Crystal	Symmetry	Case	Functional	Remark	Result
bare α-Al2O3 (0001) substrate	-	F atom (bonded to Mo, and to Al of the surface; one of 2 alike) of intact adsorbed MoF6, coverage 0.73 × 10¹⁴ cm⁻²	r2SCAN ΔSCF on r2SCAN+rVV10 geometries	its lab check passed, but had no case like this; partly dissociated, with a bond stretched by over 18%; at best metastable, as a reacted form is lower; a bond of the surface opens	F 1s core-electron binding energy (CEBE) from the adsorbate-free substrate's vacuum level on a scale anchored to one measured line 691.00 eV
RuAl	Pm-3m	W on Ru's site at the antiphase boundary on (110), with a shift of 1/2[1-11], after sliding sideways from the ideal structure	DFT-r2SCAN	not checked against measurements; the reference site may not be converged	ΔE_seg (site adjacent to the fault plane, nearest position, negative = segregation favored) -0.289 eV
wurtzite Al0.75Sc0.25N in which Hf replaces 8.33% of the cations and C replaces 8.33% of the anions	-	zero stress, one Al32Sc12Hf4C4N44 special quasirandom structure (SQS)	r2SCAN+rVV10	-	mean Born effective charge of aluminum at right angles to the c axis 2.65 e; mean Z*_33 of Al (3 ∥ c) 2.73 e; mean Born effective charge of hafnium at right angles to the c axis 3.40 e; mean Z*_33 of Hf (3 ∥ c) 4.51 e; mean Born effective charge of scandium at right angles to the c axis 3.02 e; mean Z*_33 of Sc (3 ∥ c) 3.42 e
Cl on O's site in amorphous In2O3	-	at an O site originally bonded to In at 2.09 Å, In at 2.14 Å, In at 2.21 Å, In at 2.27 Å, Fermi level at the conduction band minimum, against ½Cl2 and ½O2	DFT-HSE06	a learned potential made the glass; not checked against measurements; one site in one model; a lower form of another sort isn't counted	defect formation energy E^f[X^q] for q = +1 1.70 eV
amorphous InGaO_x (In/Ga = 1/1)	-	In atom (bonded to 5 O; 3.84 Å from the defect) at an O vacancy (charge 0; the missing O was bonded to 1 In and 3 Ga; nearest metals In at 1.5 Å, Ga at 1.6 Å, Ga at 2.7 Å, Ga at 2.7 Å and Ga at 3.1 Å)	DFT-r2SCAN	such values missed their lab check, which had only other elements; a learned potential made the glass; includes a lasting rearrangement of the glass	¹¹⁵In C_Q -124 MHz; quadrupolar asymmetry parameter η_Q 0.89
Nb on Mo's site beside N on S's site in free-standing monolayer 2H-MoS2	-	-	DFT-HSE06	a charge is only barely stable	favored charge state with the Fermi energy at the gap centre -1 e; q_max (stable charge states) 0.00 e; q_min (stable charge states) -2 e
the reaction CH2CHCCH* → CH2CHCC* + H* on Mo/N-terminated β-Mo2N(001)	-	-	r2SCAN+rVV10//rev-vdW-DF2	not checked against measurements; the program warned about an electronic state	energy change of the surface reaction, each species adsorbed on its own -0.04 eV
Mo3Si	Pm-3n	Mo-Si divacancy	DFT-PBEsol	the same calculation in r2SCAN missed its lab check on diffusion in compounds	migration barrier 1.80 eV; sum of defect formation energy and migration barrier, stoichiometric crystal at 300 °C 7.08 eV; E_m relative to the lowest metastable minimum on the path 1.69 eV